Simulation summary

At the r2SCAN meta-GGA level, the (103) face of RbLa2Ti2TaO10 (P4mm) shows a surface energy of 1.05 J/m².
According to isotropic Eliashberg theory in r2SCAN, Y2MgPd2 (P4/mbm) has a superconducting temperature by isotropic Eliashberg theory in r2SCAN, with any correction for spin-orbit coupling of 0.5 K.
According to r2SCANh, Ca(N3)2 (Fddd) has a calculated band gap of 4.68 eV.
At the Boltzmann equation in PBEsol level, Zn3Te2Se (Imm2) (temperature: 300) shows a mean lattice thermal conductivity at 300 K by the Boltzmann equation in PBEsol of 10.94 W/(m K), a lattice thermal conductivity in its worst direction at 300 K by the Boltzmann equation in PBEsol of 10.69 W/(m K), a ratio of the best direction's lattice thermal conductivity to the worst's at 300 K by the Boltzmann equation in PBEsol of 1.06, a mean width of the phonons, as a share of their frequency, at 300 K by the Boltzmann equation in PBEsol of 1.09 % and a share of the lattice thermal conductivity that is tunnelling between modes at 300 K by the Boltzmann equation in PBEsol of 0.83 %.